Relaxed structures from a DFT study of these cases:
- an O vacancy with 2 N in place of 2 O beside it near the interface of Al2O3 on cation-terminated In0.5Ga0.5As(001)
- an O vacancy near the interface of Al2O3 on cation-terminated In0.5Ga0.5As(001)

They can include metastable forms and reference structures, such as a clean host or a free molecule. Learned potentials proposed many of the starting structures, and made any amorphous part.

A periodic cell (Al58As48Ga28H2In28N2O95), relaxed in r2SCAN:
261
Lattice="11.849 0 0 0 11.7451 0 0.4268 0.5867 31.418" pbc="T T T"
In 6.556 5.6 0.039
In 0.484 0.088 0.097
Ga 9.098 3.094 0.081
O 7.905 10.609 0.115
Ga 2.677 3.286 0.233
In 11.453 6.599 0.305
In 6.153 0.068 0.429
Ga 8.992 9.279 0.838
Ga 2.938 9.179 0.898
As 4.395 4.734 1.515
As 7.659 1.808 1.664
As 10.265 4.692 1.651
As 7.558 7.472 1.743
As 1.705 1.67 1.838
As 1.57 7.476 1.855
As 10.56 10.777 1.899
As 4.462 10.651 2.016
In 0.076 3.233 3.123
In 5.946 3.281 3.088
Ga 9.045 0.38 3.235
Ga 3.136 6.089 3.198
Ga 8.912 6.083 3.241
In 6.037 8.978 3.288
In 0.105 9.127 3.341
Ga 3.043 0.365 3.407
As 1.716 4.65 4.64
As 7.665 10.559 4.635
As 4.49 1.819 4.735
As 10.34 1.86 4.716
As 7.548 4.653 4.697
As 4.367 7.612 4.732
As 10.317 7.584 4.687
As 1.715 10.571 4.802
In 6.073 0.27 6.147
In 0.13 6.148 6.124
Ga 8.989 9.102 6.145
In 11.925 0.344 6.175
Ga 3.071 3.246 6.172
Ga 8.963 3.262 6.183
In 6.013 6.17 6.179
Ga 3.063 9.107 6.231
As 1.701 1.793 7.646
As 7.633 1.769 7.636
As 4.416 4.712 7.648
As 10.358 4.718 7.629
As 1.684 7.629 7.642
As 7.611 7.667 7.634
As 4.452 10.585 7.646
As 10.336 10.586 7.618
Ga 3.076 0.318 9.094
Ga 8.998 0.317 9.103
In 6.045 3.256 9.096
In 11.946 3.254 9.129
Ga 3.059 6.18 9.1
Ga 9.007 6.207 9.08
In 6.017 9.117 9.142
In 11.928 9.117 9.085
As 1.679 10.592 10.534
As 4.451 1.794 10.551
As 10.356 1.775 10.599
As 1.689 4.759 10.58
As 7.642 4.754 10.553
As 4.418 7.614 10.591
As 10.36 7.647 10.582
As 7.625 10.614 10.569
In 6.072 0.377 12.05
Ga 3.092 3.288 11.981
Ga 9.012 3.315 12.033
Ga 3.005 9.095 11.985
Ga 8.979 9.13 12.006
In 11.961 0.291 12.066
In 6.057 6.185 12.082
In 11.967 6.214 12.102
As 4.401 10.569 13.348
As 1.741 1.839 13.417
As 7.661 1.886 13.517
As 4.46 4.691 13.526
As 7.64 7.705 13.529
As 10.322 10.552 13.497
As 10.378 4.741 13.567
As 1.666 7.726 13.606
Ga 3.099 0.311 14.776
Ga 9.048 0.384 14.92
Ga 3.102 6.195 14.942
In 6.041 9.284 14.893
In 12.037 3.247 14.984
Ga 9.003 6.249 15.01
In 5.975 3.185 15.087
In 11.754 9.072 15.123
As 1.586 10.767 16.235
As 7.414 10.952 16.331
As 4.519 1.441 16.411
As 10.552 1.66 16.409
As 1.838 4.711 16.422
As 7.681 4.722 16.441
As 4.455 7.788 16.41
As 10.222 7.594 16.767
Ga 3.084 2.909 17.642
Ga 2.717 9.103 17.558
Ga 9.314 3.273 17.749
In 6.289 6.511 17.698
Ga 8.739 9.506 17.692
In 0.495 0.515 18.134
In 0.348 6.076 18.098
O 1.458 7.866 18.227
H 10.284 4.37 18.377
In 5.884 11.958 18.533
O 1.586 2.269 18.619
O 8.392 2.098 18.735
O 4.388 3.345 18.897
O 2.418 10.051 19.174
N 8.534 10.324 19.291
O 3.905 0.774 19.601
O 3.544 5.935 19.584
O 6.207 6.014 19.735
Al 1.139 8.73 19.735
N 5.456 10.235 19.709
O 0.779 4.801 19.8
Al 4.824 4.808 19.764
O 11.355 9.405 19.888
O 11.559 11.871 20.009
Al 1.219 3.12 20.106
Al 3.75 10.81 20.137
Al 10.118 10.728 20.163
Al 8.304 1.75 20.4
Al 4.43 2.224 20.526
Al 7.084 10.015 20.507
O 6.533 1.442 20.553
O 11.908 7.206 20.578
O 11.518 2.636 20.826
Al 3.201 6.824 20.984
O 2.361 8.325 21.006
O 2.745 3.135 21.122
O 5.385 3.779 21.085
O 9.484 0.627 21.199
Al 0.493 5.702 21.267
Al 6.284 6.846 21.346
O 7.233 8.348 21.32
O 8.649 3.307 21.363
Al 10.956 8.487 21.449
O 9.611 9.754 21.642
Al 11.418 0.949 21.667
Al 10.368 3.416 21.945
Al 6.95 3.802 21.925
O 3.075 10.698 21.862
O 4.63 6.934 22.005
O 7.281 11.127 21.966
O 4.45 1.214 22.106
O 2.148 5.753 22.054
O 11.004 5.042 22.242
Al 6.164 0.777 22.32
O 1.29 1.078 22.33
O 7.01 5.542 22.353
O 9.872 7.457 22.5
Al 2.176 9.275 22.527
Al 2.86 4.14 22.576
Al 8.478 8.601 22.642
O 0.363 9.095 22.579
Al 2.942 0.519 22.723
Al 9.058 11.305 22.787
O 6.732 2.469 23.027
O 10.957 11.496 23.064
O 10.98 2.352 23.232
Al 10.274 6.105 23.538
O 4.196 4.718 23.553
O 1.483 3.786 23.66
Al 3.832 6.563 23.731
O 2.928 8.111 23.683
Al 1.027 2.06 23.814
O 8.849 1.018 23.88
O 7.595 7.682 23.945
O 8.689 9.906 23.886
Al 11.845 10.25 23.899
Al 7.276 5.986 24.069
O 8.965 5.164 24.237
O 1.788 10.304 24.196
O 2.804 1.379 24.296
O 6.183 12.123 24.262
Al 7.343 1.678 24.449
O 11.754 6.405 24.488
Al 1.133 5.139 24.805
O 5.268 6.72 24.755
Al 10.282 1.593 24.859
O 12.073 1.393 25.216
Al 4.99 4.702 25.213
O 6.771 4.689 25.156
O 2.68 5.836 25.23
Al 8.185 8.892 25.222
Al 2.421 8.956 25.163
O 11.054 9.537 25.305
O 6.352 9.501 25.437
O 9.494 7.526 25.607
Al 8.524 4.072 25.681
Al 3.696 1.471 25.837
O 10.228 3.298 25.781
Al 11.414 7.774 25.788
Al 6.069 11.208 25.775
O 7.826 2.432 25.925
O 4.585 3.058 25.924
Al 5.407 8.104 25.911
O 1.011 4.285 26.348
O 1.274 8.254 26.28
O 3.749 8.681 26.278
O 9.746 12.19 26.257
O 4.569 11.8 26.46
Al 10.28 10.472 26.742
Al 0.738 1.005 26.827
O 8.599 9.643 26.8
O 4.529 5.35 26.928
Al 2.628 5.052 27.039
O 2.393 1.464 27.082
Al 11.39 3.612 27.107
O 11.147 6.515 27.096
Al 9.383 6.59 27.095
O 6.57 7.417 27.105
O 12.098 11.143 27.109
O 8.678 4.997 27.223
O 6.937 11.996 27.164
Al 8.441 1.236 27.317
Al 4.859 3.638 27.712
Al 2.619 8.036 27.656
O 11.546 2.01 27.873
O 1.931 6.387 28.013
Al 7.631 8.769 28.109
O 3.108 3.757 28.208
Al 5.586 6.301 28.17
O 10.846 9.383 28.232
Al 5.436 12.07 28.318
O 4.921 2.05 28.411
O 8.674 2.622 28.463
O 6.239 4.587 28.498
Al 12.119 6.141 28.487
O 8.871 7.394 28.518
O 4.164 7.508 28.496
O 6.074 9.657 28.498
Al 12.235 10.346 28.644
Al 3.088 1.902 28.725
Al 7.975 4.183 28.711
O 11.724 4.434 28.708
O 1.981 9.473 28.734
O 9.255 12.008 28.794
O 3.729 11.853 29.102
Al 10.624 1.285 29.243
Al 10.012 8.421 29.491
Al 5.205 8.526 29.49
O 8.462 9.453 29.572
O 11.451 7.133 29.714
O 6.222 7.088 29.77
Al 3.051 10.447 29.784
Al 8.087 11.125 29.775
O 11.773 11.687 29.761
O 6.534 12.005 29.806
O 1.726 2.068 29.897
Al 0.639 3.471 30.019
O 8.331 4.706 30.421
O 10.885 2.601 30.554
O 4.2 9.366 30.63
H 4.145 3.226 30.683
O 1.495 4.595 31.052
O 10.497 8.8 31.198
O 2.178 10.783 31.27

A periodic cell (Al58As48Ga28H2In28N2O95), relaxed in r2SCAN:
261
Lattice="11.849 0 0 0 11.7451 0 0.4268 0.5867 31.418" pbc="T T T"
In 6.525 5.636 0.028
In 0.482 0.095 0.106
Ga 9.074 3.11 0.062
O 7.921 10.63 0.102
Ga 2.672 3.293 0.231
In 11.421 6.632 0.283
In 6.157 0.073 0.437
Ga 8.992 9.298 0.846
Ga 2.944 9.181 0.891
As 4.407 4.728 1.528
As 10.281 4.693 1.639
As 7.678 1.808 1.674
As 1.727 1.671 1.845
As 1.577 7.47 1.842
As 7.574 7.478 1.756
As 10.579 10.77 1.915
As 4.483 10.633 2.024
In 0.104 3.243 3.137
In 5.978 3.287 3.108
Ga 3.155 6.091 3.214
Ga 8.943 6.08 3.249
Ga 9.076 0.381 3.264
In 6.072 8.983 3.327
Ga 3.077 0.362 3.418
In 0.142 9.122 3.358
As 10.392 1.852 4.744
As 1.757 4.641 4.672
As 7.597 4.644 4.719
As 10.366 7.567 4.708
As 7.716 10.55 4.682
As 4.535 1.807 4.754
As 4.409 7.596 4.762
As 1.764 10.56 4.821
In 0.138 0.334 6.212
In 6.124 0.274 6.192
Ga 3.128 3.233 6.211
Ga 9.018 3.253 6.221
In 0.182 6.145 6.171
In 6.072 6.159 6.217
Ga 9.059 9.079 6.193
Ga 3.118 9.1 6.269
As 1.777 1.765 7.695
As 7.704 1.757 7.687
As 4.496 4.683 7.694
As 10.424 4.699 7.679
As 1.754 7.616 7.693
As 7.69 7.631 7.685
As 4.519 10.567 7.691
As 10.43 10.553 7.668
Ga 9.078 0.281 9.141
Ga 3.152 6.166 9.146
Ga 3.161 0.296 9.168
In 0.172 3.229 9.176
In 6.135 3.249 9.175
Ga 9.086 6.173 9.166
In 0.184 9.106 9.18
In 6.11 9.105 9.182
As 4.571 1.747 10.629
As 10.442 1.722 10.639
As 1.786 4.728 10.61
As 4.542 7.588 10.637
As 7.722 10.584 10.624
As 7.737 4.714 10.673
As 10.433 7.644 10.66
As 1.816 10.557 10.654
Ga 3.207 3.272 12.017
In 0.18 0.25 12.14
Ga 9.103 3.2 12.133
In 0.222 6.191 12.128
Ga 3.209 9.069 12.102
Ga 9.045 9.113 12.121
In 6.196 0.323 12.152
In 6.183 6.218 12.19
As 1.866 1.788 13.427
As 4.577 4.673 13.56
As 10.483 4.682 13.561
As 1.815 7.674 13.615
As 4.679 10.468 13.561
As 10.385 10.54 13.625
As 7.78 1.748 13.7
As 7.735 7.734 13.71
Ga 3.232 11.999 14.771
In 0.311 3.219 14.954
Ga 9.107 6.128 15.041
Ga 3.284 6.221 14.993
In 6.116 3.214 15.133
In 11.931 9.035 15.098
Ga 9.221 0.324 15.231
In 6.261 9.255 15.389
As 1.738 10.722 16.228
As 4.578 1.479 16.385
As 1.949 4.695 16.367
As 10.729 1.723 16.501
As 7.721 4.738 16.515
As 4.575 7.634 16.623
As 10.473 7.471 16.652
As 7.745 11.028 17.158
Ga 3.09 2.919 17.607
Ga 2.815 9.042 17.59
Ga 9.366 3.328 17.742
In 6.748 6.777 17.903
In 0.464 6.016 18.021
Ga 8.669 8.538 18.009
In 0.647 0.459 18.109
O 1.5 7.841 18.222
H 10.31 4.39 18.449
In 5.678 0.375 18.59
O 1.592 2.291 18.603
O 8.422 2.112 18.677
O 4.345 3.326 18.908
N 8.506 10.259 18.871
O 2.337 10.074 19.165
O 3.762 0.806 19.646
O 3.477 5.908 19.601
Al 4.803 4.828 19.698
Al 1.088 8.723 19.686
N 5.354 10.296 19.676
O 0.731 4.812 19.786
O 6.172 5.987 19.777
O 11.28 9.401 19.764
O 11.54 11.866 19.928
Al 10.076 10.764 19.964
Al 1.161 3.133 20.072
Al 3.651 10.82 20.146
Al 8.26 1.806 20.334
O 6.5 1.462 20.5
Al 4.272 2.293 20.548
O 11.855 7.236 20.539
Al 6.942 10.01 20.465
O 11.462 2.632 20.796
O 9.405 0.596 21.047
Al 3.141 6.826 20.976
O 2.307 8.335 20.979
O 2.655 3.151 21.134
O 5.298 3.799 21.078
Al 0.428 5.732 21.236
O 7.132 8.351 21.243
O 8.596 3.325 21.333
Al 6.197 6.828 21.35
Al 10.874 8.515 21.349
O 9.432 9.738 21.375
Al 11.386 0.928 21.573
Al 10.318 3.431 21.917
Al 6.878 3.821 21.891
O 3.013 10.705 21.866
O 7.207 11.131 21.881
O 2.069 5.776 22.049
O 4.556 6.958 22.014
O 4.387 1.237 22.094
O 10.936 5.067 22.206
Al 6.103 0.802 22.263
O 1.226 1.078 22.301
O 6.945 5.547 22.359
O 9.812 7.494 22.432
Al 8.396 8.599 22.545
O 12.12 9.127 22.495
Al 2.095 9.279 22.495
Al 2.786 4.176 22.573
Al 2.879 0.53 22.714
Al 8.994 11.321 22.663
O 10.876 11.463 22.905
O 6.685 2.471 22.977
O 10.914 2.375 23.213
Al 10.21 6.145 23.499
O 1.409 3.805 23.649
O 4.128 4.739 23.551
Al 3.764 6.589 23.735
O 2.845 8.13 23.665
O 8.816 1.005 23.799
Al 0.945 2.078 23.774
O 8.678 9.902 23.756
Al 11.759 10.269 23.828
O 7.541 7.706 23.878
Al 7.214 6.011 24.063
O 8.912 5.2 24.22
O 1.693 10.314 24.151
O 6.155 12.119 24.208
O 2.734 1.399 24.274
Al 7.316 1.671 24.383
O 11.694 6.44 24.451
O 5.222 6.748 24.735
Al 10.208 1.63 24.838
Al 1.066 5.168 24.785
O 6.72 4.708 25.148
Al 8.157 8.929 25.142
Al 2.352 8.989 25.138
O 12 1.372 25.167
Al 4.941 4.709 25.196
O 2.612 5.872 25.21
O 10.993 9.568 25.255
O 6.32 9.525 25.384
O 9.442 7.552 25.558
Al 8.478 4.095 25.659
Al 6.025 11.232 25.739
Al 3.644 1.488 25.809
O 7.815 2.435 25.842
O 10.191 3.329 25.768
Al 11.36 7.803 25.756
O 4.537 3.069 25.903
Al 5.361 8.14 25.884
O 3.694 8.71 26.241
O 9.687 12.213 26.221
O 0.96 4.308 26.328
O 1.213 8.29 26.264
O 4.52 11.815 26.407
O 8.557 9.678 26.73
Al 10.238 10.5 26.705
Al 0.689 1.017 26.78
O 4.473 5.365 26.901
Al 2.577 5.069 27.018
O 2.341 1.473 27.052
Al 11.349 3.632 27.097
O 11.092 6.538 27.063
Al 9.327 6.62 27.055
O 6.519 7.446 27.076
O 12.046 11.16 27.083
O 6.892 12.019 27.134
O 8.621 5.029 27.199
Al 8.392 1.265 27.29
Al 2.575 8.057 27.629
Al 4.807 3.652 27.697
O 11.508 2.021 27.841
O 1.881 6.411 27.986
Al 5.536 6.327 28.144
Al 7.586 8.817 28.053
O 3.055 3.766 28.183
O 10.8 9.401 28.192
Al 5.411 12.074 28.312
O 4.877 2.057 28.386
O 8.542 2.655 28.407
O 6.015 9.692 28.44
O 6.174 4.62 28.484
Al 12.067 6.165 28.458
O 8.821 7.435 28.473
O 4.123 7.534 28.463
Al 12.2 10.348 28.61
Al 3.046 1.903 28.697
Al 7.909 4.222 28.694
O 11.695 4.453 28.695
O 1.945 9.486 28.717
O 9.244 12.059 28.777
O 3.694 11.856 29.073
Al 10.652 1.27 29.237
Al 9.963 8.448 29.458
Al 5.173 8.553 29.453
O 8.418 9.497 29.517
O 6.182 7.115 29.748
O 11.4 7.152 29.688
Al 3.016 10.457 29.774
Al 8.087 11.168 29.767
O 11.774 11.676 29.751
O 6.518 12.017 29.801
O 1.69 2.07 29.877
Al 0.622 3.488 30.008
O 8.3 4.727 30.405
O 10.863 2.61 30.523
O 4.179 9.382 30.606
H 4.128 3.246 30.659
O 1.488 4.594 31.047
O 10.462 8.831 31.161
O 2.176 10.793 31.277

A periodic cell (Al58As48Ga28H2In28N2O95, charge +1, net moment 1 μB), relaxed in r2SCAN:
261
Lattice="11.849 0 0 0 11.7451 0 0.4268 0.5867 31.418" pbc="T T T"
In 6.526 5.634 0.017
In 0.48 0.098 0.092
Ga 9.073 3.109 0.054
O 7.92 10.634 0.096
Ga 2.663 3.293 0.22
In 11.424 6.632 0.274
In 6.157 0.075 0.428
Ga 8.993 9.301 0.835
Ga 2.944 9.183 0.885
As 4.407 4.727 1.524
As 10.282 4.695 1.634
As 7.679 1.806 1.672
As 7.577 7.477 1.749
As 1.728 1.668 1.84
As 1.579 7.468 1.839
As 10.58 10.773 1.909
As 4.485 10.634 2.02
In 0.105 3.243 3.125
In 5.979 3.286 3.099
Ga 3.157 6.089 3.207
Ga 8.945 6.08 3.242
Ga 9.077 0.38 3.258
In 6.074 8.981 3.314
In 0.143 9.122 3.346
Ga 3.078 0.362 3.412
As 4.537 1.808 4.75
As 10.396 1.852 4.74
As 1.76 4.637 4.668
As 7.601 4.639 4.714
As 10.369 7.568 4.702
As 7.718 10.546 4.678
As 4.413 7.596 4.757
As 1.767 10.554 4.816
In 0.142 0.332 6.204
In 6.127 0.272 6.184
Ga 3.131 3.231 6.211
Ga 9.021 3.251 6.22
In 0.185 6.144 6.163
In 6.075 6.157 6.209
Ga 9.063 9.078 6.19
Ga 3.122 9.097 6.267
As 7.708 1.749 7.684
As 1.784 1.756 7.693
As 4.503 4.682 7.691
As 10.43 4.698 7.676
As 1.76 7.608 7.69
As 7.696 7.623 7.68
As 4.525 10.566 7.688
As 10.438 10.551 7.666
Ga 9.085 0.277 9.145
Ga 3.17 0.293 9.178
In 0.178 3.226 9.173
In 6.14 3.244 9.175
Ga 3.159 6.164 9.152
Ga 9.091 6.169 9.172
In 0.19 9.101 9.181
In 6.117 9.102 9.179
As 4.584 1.742 10.636
As 10.451 1.719 10.638
As 1.796 4.718 10.607
As 4.552 7.588 10.637
As 7.732 10.572 10.623
As 7.743 4.706 10.673
As 10.442 7.636 10.663
As 1.825 10.547 10.655
Ga 3.216 3.272 12.031
In 0.186 0.244 12.147
Ga 9.11 3.195 12.145
In 0.231 6.177 12.135
Ga 3.221 9.067 12.119
Ga 9.054 9.105 12.135
In 6.213 0.317 12.163
In 6.196 6.218 12.197
As 1.872 1.783 13.428
As 4.592 4.673 13.564
As 10.497 4.667 13.569
As 1.827 7.661 13.614
As 4.7 10.458 13.568
As 10.391 10.539 13.63
As 7.801 1.738 13.709
As 7.743 7.728 13.719
Ga 3.257 12.006 14.773
In 0.297 3.182 14.99
Ga 3.296 6.218 15.011
In 6.133 3.215 15.146
Ga 9.122 6.117 15.054
In 11.935 9.022 15.1
Ga 9.249 0.328 15.269
In 6.279 9.257 15.421
As 1.755 10.716 16.2
As 4.584 1.489 16.39
As 1.949 4.685 16.36
As 7.752 4.718 16.523
As 10.792 1.653 16.567
As 4.588 7.628 16.638
As 10.489 7.463 16.659
As 7.744 11.032 17.166
Ga 3.085 2.921 17.616
Ga 2.82 9.051 17.595
Ga 9.403 3.292 17.761
In 6.775 6.769 17.917
In 0.496 6.02 18.029
Ga 8.701 8.537 18.035
In 0.801 0.348 18.23
O 1.51 7.86 18.228
H 10.323 4.371 18.464
In 5.672 0.386 18.605
O 1.591 2.281 18.61
O 8.413 2.099 18.673
O 4.342 3.331 18.908
N 8.496 10.265 18.867
O 2.279 10.141 19.16
O 3.743 0.813 19.642
O 3.468 5.917 19.594
Al 4.794 4.836 19.701
Al 1.065 8.726 19.693
O 11.251 9.399 19.738
N 5.331 10.295 19.669
O 0.726 4.818 19.785
O 6.166 5.992 19.777
Al 10.066 10.781 19.975
O 11.553 11.857 19.973
Al 1.15 3.136 20.073
Al 3.637 10.831 20.156
Al 8.248 1.807 20.335
O 6.486 1.46 20.49
O 11.862 7.251 20.537
Al 6.918 10.012 20.471
Al 4.261 2.302 20.552
O 11.45 2.639 20.79
O 9.394 0.597 21.043
Al 3.136 6.838 20.971
O 2.32 8.362 20.957
O 2.647 3.161 21.131
O 5.291 3.804 21.077
Al 0.421 5.741 21.237
O 7.124 8.356 21.238
O 8.585 3.328 21.326
Al 10.86 8.523 21.345
Al 6.191 6.833 21.353
O 9.425 9.746 21.375
Al 11.377 0.946 21.604
Al 10.308 3.44 21.912
Al 6.87 3.828 21.893
O 3.01 10.715 21.87
O 7.191 11.135 21.877
O 2.062 5.789 22.041
O 4.55 6.964 22.009
O 4.377 1.241 22.09
O 10.926 5.077 22.201
Al 6.092 0.806 22.27
O 1.225 1.089 22.309
O 6.938 5.553 22.358
O 9.806 7.501 22.426
Al 8.389 8.604 22.545
O 12.116 9.144 22.474
Al 2.091 9.287 22.492
Al 2.778 4.188 22.57
Al 2.874 0.535 22.725
Al 8.984 11.326 22.668
O 10.863 11.47 22.919
O 6.676 2.473 22.972
O 10.909 2.369 23.197
O 4.122 4.745 23.547
Al 10.2 6.154 23.501
O 1.4 3.817 23.644
Al 3.76 6.594 23.736
O 2.837 8.133 23.657
O 8.803 1.014 23.794
Al 0.95 2.088 23.782
O 8.666 9.908 23.754
Al 11.754 10.272 23.826
O 7.536 7.709 23.873
Al 7.204 6.016 24.064
O 1.688 10.317 24.145
O 8.904 5.203 24.215
O 6.144 12.125 24.207
O 2.732 1.407 24.28
Al 7.305 1.679 24.385
O 11.69 6.448 24.445
O 5.221 6.752 24.731
Al 10.202 1.629 24.832
Al 1.061 5.177 24.786
O 6.714 4.707 25.143
Al 8.15 8.932 25.141
Al 2.347 8.991 25.134
O 11.996 1.383 25.166
Al 4.935 4.709 25.194
O 2.609 5.878 25.207
O 10.987 9.568 25.249
O 6.316 9.528 25.382
O 9.436 7.552 25.551
Al 8.473 4.098 25.654
Al 6.019 11.234 25.738
Al 3.641 1.491 25.815
O 7.807 2.439 25.845
O 10.186 3.33 25.757
Al 11.356 7.807 25.754
O 4.534 3.071 25.903
Al 5.357 8.143 25.883
O 3.69 8.712 26.235
O 9.681 12.214 26.213
O 0.956 4.312 26.325
O 1.208 8.293 26.26
O 4.516 11.816 26.411
O 8.554 9.678 26.73
Al 10.233 10.502 26.702
Al 0.684 1.021 26.779
O 4.469 5.367 26.898
Al 2.574 5.072 27.018
Al 9.322 6.62 27.05
O 2.336 1.474 27.055
Al 11.342 3.635 27.09
O 11.088 6.54 27.057
O 6.518 7.448 27.072
O 12.04 11.163 27.077
O 6.887 12.022 27.131
O 8.619 5.028 27.194
Al 8.389 1.265 27.286
Al 2.571 8.06 27.625
Al 4.804 3.654 27.696
O 11.503 2.026 27.839
O 1.878 6.414 27.984
Al 5.534 6.328 28.139
Al 7.585 8.815 28.052
O 3.052 3.769 28.184
O 10.797 9.401 28.188
Al 5.406 12.076 28.308
O 4.873 2.06 28.386
O 8.554 2.654 28.409
O 6.016 9.694 28.441
O 6.175 4.621 28.48
Al 12.063 6.167 28.45
O 8.819 7.434 28.469
O 4.121 7.538 28.458
Al 12.196 10.352 28.605
Al 3.043 1.905 28.696
Al 7.91 4.219 28.688
O 11.689 4.456 28.69
O 1.94 9.489 28.713
O 9.238 12.053 28.768
O 3.69 11.86 29.075
Al 10.638 1.276 29.229
Al 5.17 8.555 29.449
Al 9.962 8.447 29.453
O 8.416 9.492 29.52
O 6.178 7.116 29.745
O 11.397 7.151 29.684
O 11.768 11.683 29.745
Al 3.012 10.459 29.77
Al 8.082 11.164 29.759
O 6.515 12.019 29.797
O 1.69 2.076 29.881
Al 0.616 3.492 30.001
O 8.297 4.726 30.403
O 10.859 2.612 30.522
O 4.176 9.384 30.603
H 4.131 3.26 30.654
O 1.477 4.596 31.049
O 10.466 8.832 31.158
O 2.172 10.794 31.276
